Simulation summary

Task: estimate the harmonic transition-state theory on rev-vdW-DF2 result for the reaction Ru(CH2CHCHCH2)(PhEt)* + O* → Ru(cyclo[C(CH2CH2)CHCHCHCHCH])(CH2CHCHCH2)* + OH* on Ru(10-15) (PhEt: ethylbenzene) (remark: this method missed its lab check on barriers; only an estimate, as no saddle converged; further bonds break past the saddle).
Answer: log10 of the forward rate constant in site⁻¹ s⁻¹ at 200 °C and unit coverages -5.2, log10 of the forward rate constant in site⁻¹ s⁻¹ at 300 °C and unit coverages -2.1 and log10 of the forward rate constant in site⁻¹ s⁻¹ at 400 °C and unit coverages 0.0

Q: What does harmonic transition-state theory on r2SCAN+rVV10//rev-vdW-DF2 give for the loss of one H atom from adsorbed CH3N(CH2)CH3 to the Mo(110) surface, leaving CH3N(CH2)CH2* and H* (remark: the same calculation in rev-vdW-DF2 missed its lab check on barriers)?
A: The log10(k1/s⁻¹), forward step, T = 200 °C is 7.3, the log10(k1/s⁻¹), forward step, T = 300 °C is 8.2, the log10(k1/s⁻¹), forward step, T = 400 °C is 8.9 and the log10 of the backward rate constant in site⁻¹ s⁻¹ at 300 °C and unit coverages is 1.9.

Q: What does harmonic transition-state theory on optB88-vdW//rev-vdW-DF2 give for the reaction Hhfac* → hfac* + H* on Ir(211) (Hhfac: hexafluoroacetylacetone (enol), hfac: hexafluoroacetylacetonate) (remark: the same calculation in rev-vdW-DF2 missed its lab check on barriers)?
A: The log10(k1/s⁻¹), forward step, T = 200 °C is 6.0, the log10(k1/s⁻¹), forward step, T = 300 °C is 7.2, the log10(k1/s⁻¹), forward step, T = 400 °C is 8.1, the log10 of the backward rate constant in site⁻¹ s⁻¹ at 300 °C and unit coverages is 2.3 and the log10 of the fraction of gas-phase collisions with the surface that lead to reaction at 300 °C is 0.0.

Q: What does harmonic transition-state theory on rev-vdW-DF2 give for the step NH3* + O* → NH2* + OH* on Rh(111) with a preadsorbed O coverage of 9.9 nm⁻² (lateral cell area: 1.01 nm²) (remark: this method missed its lab check on clean surfaces' barriers; the layer rearranges into a higher form than its reference, and a lower one may exist; the search may have missed a lower arrangement of the layer)?
A: The log10 of the forward rate constant in site⁻¹ s⁻¹ at 200 °C and unit coverages is 0.0, the log10 of the forward rate constant in site⁻¹ s⁻¹ at 300 °C and unit coverages is 2.3, the log10 of the forward rate constant in site⁻¹ s⁻¹ at 400 °C and unit coverages is 3.9 and the log10 of the backward rate constant in site⁻¹ s⁻¹ at 300 °C and unit coverages is 7.5.

Q: What does harmonic transition-state theory on r2SCAN+rVV10//rev-vdW-DF2 give for the bond scission of adsorbed SiH3SiH that gives SiH3* and SiH* on Si-terminated C54-type TiSi2(111) (remark: the same calculation in rev-vdW-DF2 missed its lab check on barriers; the saddle has no imaginary mode on a rigid slab)?
A: The log10(k1/s⁻¹), forward step, T = 200 °C is 9.1, the log10(k1/s⁻¹), forward step, T = 300 °C is 9.6, the log10(k1/s⁻¹), forward step, T = 400 °C is 9.8 and the log10 of the backward rate constant in site⁻¹ s⁻¹ at 300 °C and unit coverages is 10.2.

Task: estimate the harmonic transition-state theory on r2SCAN+rVV10//rev-vdW-DF2 result for the reaction CH3C(N)NC* → CH3CN* + CN* on Al/Co-terminated CoAl(110) (remark: the same calculation in rev-vdW-DF2 missed its lab check on barriers; the energy of spin polarization is rev-vdW-DF2's; the program warned about an electronic state; the slab's lower magnetic state isn't used).
Answer: log10(k1/s⁻¹), forward step, T = 200 °C 4.9, log10(k1/s⁻¹), forward step, T = 300 °C 6.3 and log10(k1/s⁻¹), forward step, T = 400 °C 7.3